Relaxed structures from a DFT study of Te on P's site at the P core of the 30° Shockley partial in InP (F-43m)

They can include metastable forms and reference structures, such as a clean host or a free molecule. Learned potentials proposed many of the starting structures, and made any amorphous part.

The defect in the dipole's cell (In288P287Te, net moment 1 μB), relaxed in r2SCAN:
576
Lattice="22.3452 -20.4671 0.9988 21.172 20.4671 -0.9253 0 0 16.707" pbc="T T T"
P 13.02 9.82 -0.405
In 27.553 7.22 -0.255
P 27.517 9.775 -0.255
In 15.452 10.647 -0.274
In 29.911 10.649 -0.34
P 17.902 6.388 -0.228
P 25.146 6.374 -0.195
In 20.321 7.228 -0.192
P 20.289 9.783 -0.206
In 22.703 10.628 -0.201
P 15.472 13.204 -0.247
P 22.702 13.184 -0.159
In 17.896 14.048 -0.169
In 25.11 14.031 -0.194
In 25.222 3.819 -0.136
P 17.964 16.604 -0.075
P 25.135 16.587 -0.106
In 20.387 17.468 -0.052
In 15.812 0.425 0.02
In 22.94 0.415 0.021
P 13.461 -0.458 0.071
In 27.995 -2.978 0.233
In 13.513 -3.011 0.277
P 30.529 -7.226 0.391
P 32.974 -3.74 0.368
In 11.178 -6.538 0.49
In 32.949 -6.317 0.483
P 11.194 -4.028 0.508
P 8.741 -7.278 0.624
In 6.357 -3.017 0.768
In 35.414 -2.926 0.85
P 6.44 -0.454 0.951
In 4.1 0.439 1.005
P 42.954 -0.44 1.105
In 40.561 0.424 1.17
P 35.616 -0.396 1.282
P 4.372 2.997 1.271
P 6.92 6.442 1.441
In 6.75 3.914 1.548
In 35.923 3.885 1.52
P 35.969 6.435 1.558
In 9.378 7.221 1.638
P 33.519 3.125 1.689
In 31.147 7.287 1.702
P 31.131 9.832 1.73
In 11.8 10.684 1.668
P 9.907 -0.628 1.772
P 11.952 2.914 1.794
P 14.259 6.389 1.767
P 28.764 6.385 1.827
P 16.661 9.792 1.825
In 26.314 10.623 1.841
In 14.355 3.829 1.869
In 28.827 3.825 1.888
P 21.528 6.376 1.904
In 16.684 7.235 1.852
In 23.94 7.222 1.893
P 23.905 9.777 1.885
In 19.082 10.636 1.882
P 19.094 13.193 1.922
P 26.306 13.178 1.881
In 21.509 14.045 1.938
P 31.261 -0.454 1.977
P 19.19 2.976 1.953
P 26.429 2.969 1.956
In 21.601 3.821 1.967
P 21.564 16.603 2.034
In 23.976 17.467 2.007
P 24.176 -0.441 2.105
In 12.197 0.356 2.126
In 19.338 0.424 2.122
In 26.576 0.416 2.069
P 16.937 -0.427 2.163
P 19.523 -17.483 2.3
In 21.927 -16.618 2.254
P 22.002 -14.06 2.338
In 21.992 -6.39 2.336
P 21.928 -3.836 2.256
In 17.089 -2.981 2.288
In 24.34 -2.991 2.266
In 33.505 0.66 2.332
In 17.197 -13.192 2.398
In 24.413 -13.203 2.351
P 17.201 -10.638 2.424
P 24.443 -10.647 2.372
In 19.607 -9.791 2.374
In 26.862 -9.801 2.416
P 19.582 -7.237 2.352
P 26.856 -7.244 2.382
In 14.747 -6.395 2.439
P 14.695 -3.839 2.386
P 29.232 -3.837 2.354
In 31.651 -2.949 2.392
In 29.277 -6.392 2.459
In 9.952 -3.059 2.526
P 31.73 -10.675 2.564
In 12.376 -9.82 2.564
P 12.358 -7.273 2.606
P 34.164 -7.211 2.601
In 7.537 -6.443 2.726
In 36.6 -6.394 2.83
P 7.56 -3.9 2.804
P 36.657 -3.837 2.921
In 39.104 -3.008 3.02
In 7.888 0.385 2.961
P 2.969 -0.437 3.105
P 39.366 -0.459 3.24
In 0.58 0.432 3.163
In 36.975 0.373 3.351
P 8.126 2.928 3.461
P 37.094 2.956 3.571
P 10.592 6.325 3.741
In 34.774 7.266 3.663
In 10.585 3.746 3.77
In 32.378 3.985 3.805
P 32.345 6.513 3.794
In 13.015 7.222 3.836
P 13.009 9.793 3.774
In 29.929 10.65 3.834
In 27.559 7.234 3.917
P 27.526 9.788 3.92
In 15.436 10.642 3.903
P 15.456 13.203 3.93
P 15.554 2.966 3.988
P 30.035 2.966 3.962
In 17.974 3.819 4.033
In 25.221 3.821 4.037
P 17.896 6.376 3.953
P 25.154 6.377 3.979
In 20.315 7.224 3.987
P 20.289 9.781 3.971
In 22.704 10.631 3.976
P 22.713 13.19 4.017
In 17.882 14.043 4.012
In 25.123 14.045 3.982
In 30.122 0.388 4.105
P 22.818 2.97 4.062
P 17.94 16.6 4.115
P 25.178 16.606 4.071
In 20.36 17.464 4.13
P 27.732 -0.452 4.194
P 20.58 -0.437 4.195
In 15.671 0.414 4.227
In 22.974 0.419 4.182
P 23.107 -17.475 4.347
In 20.716 -2.989 4.338
P 13.241 -0.44 4.346
In 18.311 -16.628 4.397
In 25.516 -16.608 4.368
P 25.626 -14.049 4.441
In 20.791 -13.207 4.431
P 23.207 -7.241 4.431
In 18.375 -6.393 4.442
P 18.316 -3.84 4.367
P 25.564 -3.845 4.373
In 27.982 -2.992 4.417
P 18.386 -14.066 4.472
In 28.041 -13.174 4.528
P 20.812 -10.648 4.46
P 28.087 -10.621 4.525
In 15.999 -9.797 4.522
In 23.223 -9.797 4.457
P 15.974 -7.246 4.508
In 25.625 -6.398 4.459
P 32.988 -3.726 4.542
In 13.476 -2.992 4.468
P 13.603 -10.659 4.619
In 30.521 -9.785 4.633
P 30.533 -7.215 4.568
In 11.124 -6.376 4.676
In 32.953 -6.306 4.66
P 11.07 -3.797 4.7
P 8.738 -7.268 4.802
In 6.42 -3.01 4.921
In 35.454 -2.968 5.021
P 6.654 -0.446 5.064
In 33.591 0.653 5.13
In 4.242 0.43 5.168
P 42.875 -0.443 5.294
In 40.485 0.427 5.374
P 4.428 2.989 5.428
P 35.836 -0.472 5.484
In 6.865 3.831 5.516
P 6.926 6.394 5.6
In 35.948 3.892 5.676
P 35.977 6.439 5.739
In 9.36 7.217 5.795
In 11.796 10.679 5.841
P 11.842 2.887 5.929
P 33.561 3.103 5.862
P 14.234 6.36 5.947
In 31.142 7.291 5.902
P 31.132 9.832 5.913
In 14.277 3.793 6.034
In 28.817 3.829 6.029
P 28.759 6.388 6
In 16.663 7.216 6.027
P 16.65 9.777 5.998
In 26.314 10.617 6.017
P 19.204 2.974 6.131
P 26.421 2.969 6.129
In 21.613 3.822 6.145
P 21.532 6.376 6.079
In 23.944 7.22 6.067
P 23.905 9.775 6.061
In 19.073 10.625 6.056
P 19.092 13.184 6.094
P 26.3 13.171 6.061
In 21.507 14.041 6.11
P 31.468 -0.381 6.181
P 21.564 16.599 6.199
In 23.972 17.472 6.166
P 16.982 -0.441 6.27
P 24.151 -0.445 6.293
In 19.373 0.423 6.262
In 26.54 0.416 6.268
In 21.904 -16.612 6.439
P 21.926 -3.839 6.44
In 17.107 -2.993 6.447
In 24.337 -2.993 6.446
P 19.5 -17.481 6.48
P 21.995 -14.055 6.516
In 24.406 -13.193 6.525
P 24.442 -10.637 6.549
P 19.582 -7.237 6.534
In 21.992 -6.392 6.516
P 14.718 -3.864 6.523
P 29.258 -3.811 6.529
In 12.096 0.387 6.523
In 17.204 -13.189 6.573
P 17.203 -10.636 6.606
In 19.609 -9.791 6.553
In 26.86 -9.781 6.604
P 26.863 -7.225 6.563
In 14.762 -6.418 6.599
In 29.288 -6.372 6.636
In 31.68 -2.903 6.569
P 31.728 -10.678 6.739
In 12.38 -9.836 6.704
P 12.369 -7.292 6.701
P 34.16 -7.215 6.777
In 7.531 -6.459 6.907
In 9.931 -3.114 6.909
In 36.594 -6.4 7.019
P 7.53 -3.913 7.004
P 36.642 -3.844 7.129
In 39.079 -2.994 7.209
P 2.968 -0.431 7.215
In 0.581 0.437 7.292
In 7.664 0.429 7.252
P 39.301 -0.443 7.461
In 36.911 0.453 7.606
P 8.095 2.952 7.595
P 9.926 -0.636 7.73
P 37.089 3.007 7.763
In 34.763 7.271 7.84
In 10.567 3.743 7.949
P 10.575 6.324 7.908
P 13.006 9.791 7.948
In 32.364 3.9 7.954
P 32.354 6.453 7.963
In 12.999 7.219 8.011
In 29.914 10.634 8.013
P 15.56 2.973 8.14
P 29.998 3 8.129
P 17.899 6.387 8.125
In 27.554 7.216 8.098
P 20.286 9.782 8.148
P 27.517 9.772 8.098
In 15.436 10.631 8.079
P 15.464 13.192 8.106
In 30.176 0.454 8.21
P 22.823 2.967 8.242
In 17.975 3.835 8.196
In 25.227 3.818 8.217
P 25.148 6.373 8.158
In 20.319 7.226 8.161
In 22.701 10.626 8.152
P 22.699 13.183 8.194
In 17.888 14.04 8.184
In 25.107 14.029 8.158
P 25.127 16.585 8.243
P 27.783 -0.433 8.342
P 17.955 16.597 8.279
In 20.375 17.465 8.301
P 13.524 -0.487 8.449
P 20.551 -0.435 8.381
In 15.863 0.436 8.369
In 22.951 0.414 8.371
P 23.122 -17.473 8.509
In 25.541 -16.608 8.508
P 18.305 -3.838 8.548
P 25.574 -3.831 8.55
In 20.708 -2.987 8.517
In 18.315 -16.616 8.583
P 25.624 -14.051 8.606
In 20.792 -13.2 8.611
P 20.814 -10.643 8.639
In 23.225 -9.791 8.635
P 23.213 -7.236 8.61
In 18.367 -6.394 8.622
In 25.628 -6.384 8.637
In 13.554 -3.043 8.632
In 27.995 -2.976 8.587
P 18.388 -14.057 8.654
In 28.049 -13.207 8.677
P 28.087 -10.644 8.695
In 15.988 -9.801 8.701
P 15.963 -7.246 8.691
P 30.527 -7.221 8.745
P 32.973 -3.738 8.722
P 13.581 -10.643 8.798
In 30.514 -9.791 8.805
In 11.183 -6.576 8.835
In 32.949 -6.316 8.837
P 11.232 -4.06 8.84
P 8.744 -7.293 8.973
In 6.346 -3.019 9.095
In 35.414 -2.926 9.205
P 6.38 -0.453 9.246
In 4.048 0.466 9.356
P 42.933 -0.444 9.46
In 40.546 0.425 9.525
P 35.616 -0.395 9.637
P 4.397 3.004 9.604
In 6.85 3.835 9.641
P 6.917 6.393 9.778
In 35.922 3.884 9.876
P 35.968 6.434 9.916
P 9.985 -0.648 9.976
P 33.518 3.125 10.045
In 9.355 7.217 9.962
In 11.796 10.678 10.016
P 11.897 2.922 10.075
P 14.249 6.384 10.115
In 31.148 7.284 10.058
P 31.133 9.829 10.087
In 14.312 3.826 10.195
In 28.829 3.825 10.243
P 28.764 6.384 10.182
In 16.676 7.229 10.204
In 23.943 7.223 10.246
P 16.655 9.787 10.178
P 23.907 9.779 10.237
In 19.077 10.632 10.235
In 26.316 10.623 10.193
P 26.309 13.179 10.231
P 31.261 -0.453 10.332
P 19.199 2.975 10.298
P 26.43 2.969 10.311
In 21.609 3.823 10.317
P 21.531 6.378 10.255
P 19.09 13.189 10.275
In 21.505 14.04 10.291
In 26.577 0.416 10.424
P 21.556 16.598 10.385
In 23.966 17.459 10.353
P 16.973 -0.433 10.506
P 24.177 -0.439 10.462
In 12.262 0.403 10.453
In 19.366 0.425 10.471
In 21.911 -16.613 10.602
P 21.929 -3.835 10.614
In 17.111 -2.987 10.638
In 24.341 -2.989 10.623
P 19.511 -17.482 10.653
P 21.997 -14.057 10.691
In 24.409 -13.2 10.695
P 24.439 -10.644 10.726
In 19.607 -9.792 10.73
P 19.584 -7.237 10.71
P 26.852 -7.236 10.737
In 21.993 -6.389 10.691
P 14.722 -3.859 10.74
P 29.231 -3.835 10.709
In 31.65 -2.948 10.746
In 33.505 0.66 10.688
In 17.197 -13.193 10.753
P 17.201 -10.639 10.781
In 26.856 -9.791 10.768
In 14.76 -6.413 10.79
In 29.276 -6.39 10.814
In 9.973 -3.117 10.826
P 31.726 -10.678 10.913
In 12.381 -9.834 10.915
P 12.369 -7.289 10.95
P 34.162 -7.216 10.953
In 7.542 -6.451 11.07
P 7.568 -3.901 11.124
In 7.839 0.41 11.15
In 36.597 -6.397 11.182
P 36.654 -3.839 11.275
In 39.101 -3.009 11.375
P 2.94 -0.446 11.448
In 0.557 0.433 11.514
P 39.363 -0.461 11.599
In 36.973 0.373 11.709
P 8.156 2.924 11.694
P 37.093 2.956 11.929
In 34.774 7.268 12.021
In 10.615 3.752 12.105
P 10.593 6.327 12.069
P 13.009 9.794 12.124
In 32.379 3.986 12.161
P 32.345 6.514 12.151
In 13.018 7.223 12.187
In 29.928 10.657 12.188
P 15.561 2.971 12.304
P 30.036 2.967 12.318
P 17.899 6.38 12.302
P 25.155 6.379 12.332
In 20.318 7.225 12.339
In 27.559 7.236 12.271
P 20.291 9.782 12.323
P 27.527 9.791 12.274
In 15.437 10.642 12.256
In 22.705 10.63 12.329
P 15.456 13.204 12.283
In 25.122 14.038 12.335
P 22.819 2.972 12.416
In 17.98 3.823 12.372
In 25.221 3.823 12.391
P 22.712 13.188 12.368
In 17.882 14.043 12.366
P 25.174 16.598 12.413
In 22.976 0.42 12.54
In 30.121 0.388 12.46
P 17.942 16.6 12.47
In 20.363 17.463 12.485
P 27.731 -0.451 12.55
P 13.291 -0.445 12.636
P 20.582 -0.435 12.557
In 15.706 0.422 12.556
P 23.099 -17.475 12.686
In 25.505 -16.605 12.674
P 18.317 -3.838 12.729
P 25.563 -3.843 12.731
In 20.718 -2.987 12.696
In 18.309 -16.628 12.754
P 18.385 -14.065 12.829
P 25.62 -14.05 12.786
In 20.789 -13.206 12.786
In 28.038 -13.179 12.84
P 20.81 -10.647 12.817
In 23.222 -9.795 12.811
P 23.206 -7.24 12.788
In 18.375 -6.392 12.8
In 25.624 -6.397 12.816
In 13.489 -2.999 12.804
In 27.982 -2.992 12.772
P 28.086 -10.626 12.867
In 15.999 -9.797 12.88
P 15.975 -7.247 12.87
P 30.532 -7.219 12.921
P 32.987 -3.727 12.896
P 13.602 -10.657 12.979
In 30.52 -9.79 12.982
In 11.13 -6.386 13.011
In 32.952 -6.308 13.011
P 11.084 -3.809 13.011
P 8.738 -7.258 13.155
In 6.421 -3.046 13.248
P 6.662 -0.478 13.29
In 35.454 -2.969 13.375
In 4.245 0.409 13.481
In 33.591 0.653 13.486
In 6.751 3.876 13.605
P 42.877 -0.444 13.656
In 40.487 0.427 13.731
P 35.835 -0.472 13.841
P 4.379 2.972 13.752
P 6.925 6.401 13.925
In 35.949 3.894 14.033
P 35.977 6.442 14.096
In 9.376 7.207 14.125
P 11.91 2.906 14.242
P 33.563 3.103 14.218
In 11.797 10.681 14.19
P 14.25 6.374 14.296
In 31.141 7.298 14.256
P 31.13 9.841 14.269
In 14.334 3.807 14.368
In 28.815 3.832 14.384
P 21.533 6.378 14.432
P 28.759 6.391 14.354
In 16.676 7.228 14.378
In 23.944 7.222 14.421
P 16.658 9.787 14.35
P 23.908 9.778 14.414
In 19.081 10.632 14.409
In 26.316 10.623 14.372
P 19.098 13.189 14.447
P 26.306 13.178 14.415
P 31.468 -0.382 14.535
P 19.199 2.977 14.479
P 26.419 2.97 14.484
In 21.609 3.823 14.497
In 21.513 14.044 14.463
In 23.988 17.47 14.519
P 16.968 -0.432 14.63
In 19.361 0.425 14.62
In 26.538 0.417 14.624
P 21.575 16.603 14.551
P 24.148 -0.444 14.653
In 12.064 0.37 14.748
P 19.506 -17.481 14.833
In 21.912 -16.614 14.79
P 21.923 -3.837 14.799
In 17.094 -2.985 14.801
In 24.335 -2.992 14.804
P 21.995 -14.057 14.869
In 17.204 -13.187 14.93
In 24.405 -13.194 14.871
P 24.443 -10.639 14.902
In 19.607 -9.789 14.91
P 19.58 -7.235 14.893
P 26.865 -7.232 14.915
In 21.99 -6.391 14.873
P 14.702 -3.85 14.884
P 29.258 -3.814 14.883
In 31.68 -2.905 14.923
P 17.202 -10.634 14.965
In 26.863 -9.79 14.952
In 14.753 -6.404 14.954
In 29.289 -6.375 14.989
P 31.729 -10.686 15.09
In 12.376 -9.821 15.06
P 12.359 -7.274 15.059
P 34.16 -7.214 15.129
In 9.961 -3.089 15.217
In 7.535 -6.435 15.264
In 36.596 -6.399 15.371
P 7.543 -3.886 15.353
P 36.644 -3.843 15.482
In 7.689 0.109 15.533
In 39.083 -2.994 15.563
P 3.005 -0.43 15.56
In 0.608 0.432 15.643
P 39.305 -0.443 15.819
P 10.03 -0.644 15.936
Te 8.136 2.947 15.947
In 36.914 0.453 15.961
P 37.095 3.007 16.117
In 34.761 7.28 16.195
In 10.892 3.845 16.347
In 32.363 3.903 16.307
P 10.611 6.379 16.267
P 32.353 6.456 16.315
In 13.042 7.26 16.365
P 15.565 2.974 16.498
P 29.998 3 16.482
In 30.176 0.454 16.563
P 22.816 2.968 16.597
In 17.977 3.834 16.551
P 20.537 -0.432 16.741
P 27.783 -0.434 16.695
P 23.134 -17.476 16.861
In 18.323 -16.618 16.938
In 25.548 -16.602 16.868
P 18.291 -3.831 16.905
P 25.576 -3.835 16.903
In 20.697 -2.984 16.872
P 18.391 -14.058 17.008
P 25.622 -14.051 16.957
In 20.795 -13.202 16.966
In 28.045 -13.219 17.021
P 28.092 -10.656 17.044
P 20.817 -10.645 16.993
In 23.227 -9.794 16.989
P 15.953 -7.235 17.048
P 23.214 -7.238 16.963
In 18.359 -6.386 16.977
In 25.631 -6.39 16.99
In 15.983 -9.791 17.056
P 13.576 -10.632 17.153
In 30.518 -9.797 17.159
